crystal & space group & method & result \\
\hline
WPd$_{2}$ & Immm & HSEsol & lowest zone-center optical phonon frequency (negative if imaginary) 124.1 cm⁻¹ \\
AuSbF6 & R-3 & HSE06 & calculated VBM–CBM gap 2.67 eV \\